* non-crystalline InGaZnO4, Ga atom (bonded to 4 O; 3.71 Å from the defect) at interstitial H (charge +1; as a hydroxyl; nearest metals In at 2.5 Å, In at 2.7 Å, In at 2.7 Å, Ga at 2.7 Å and Ga at 2.8 Å): LAK on r²SCAN geometries (remark: such values missed their lab check; a learned potential made the glass) NQCC C_Q for Ga-71 17.0 MHz